We ran r2SCAN on Rh₄RuZr₅ in P4/mmm and found that its bare plasma frequency ωpl is 5.40 eV, its rms Fermi velocity ⟨v_F²⟩^(1/2) is 4.83 ×10⁵ m/s, its product of electrical resistivity ρ and carrier mean free path λ is 8.60 ×10⁻¹⁶ Ω m², its ωp,min is 5.20 eV, its largest principal value of ωp is 5.50 eV and its ρ0λ along the best axis is 8.28 ×10⁻¹⁶ Ω m².
We ran r2SCAN on Al₃Au₂Ca₃ in Pnma and found that its bare plasma frequency ωpl is 2.54 eV, its rms Fermi velocity ⟨v_F²⟩^(1/2) is 3.07 ×10⁵ m/s, its product of electrical resistivity ρ and carrier mean free path λ is 25.8 ×10⁻¹⁶ Ω m², its ωp,min is 2.47 eV, its largest principal value of ωp is 2.61 eV and its ρ0λ along the best axis is 23.6 ×10⁻¹⁶ Ω m².